Crystal  Space group  System  Functional  Calculated widest gap near the Fermi level [eV]  Calculated gap between filled and empty levels [eV]
As3GaIn5P3  Pm  cadmium replacing indium (site 2 of 5), 1 out of 10  HSE06  0.566  0.000
Ag2HgS2SnTe2  C2  -  HSE06  0.602  0.602